According to r2SCAN meta-GGA, a neutral Sr vacancy in SrCaGa4 in F-43m (48-atom cell, from the pure elements) has an energy of formation of 1.60 eV. According to HSE06+D3(BJ), a H_i[0] center in TiSn2PtS8 in P2/m (supercell size: 24 atoms, reference: pure elements) (remark: doubtful: it includes the strain energy of another functional's geometry) has an energy of formation of 0.18 eV.